Computed values

low-density amorphous InGaZnO4 (4.75 g/cm³), 14 O atoms (those within 4 Å of the defect) at an O vacancy holding one H (charge -1; as H on metal; the missing O was bonded to 2 In and 1 Ga; nearest metals Ga at 1.9 Å, In at 2.0 Å, In at 2.2 Å, Zn at 3.3 Å and Zn at 3.4 Å) by DFT-r2SCAN (remark: not checked against measurements; a learned potential made the glass; the structure isn't a minimum in HSE06; metals trap two of the electrons, and in HSE06 such forms are almost never as stable as charge +1; without the cell's charged background, about 0.2 eV higher per unit of positive charge) => mean initial-state O 1s binding-energy shift (relative to the same atoms without the defect) -0.23 eV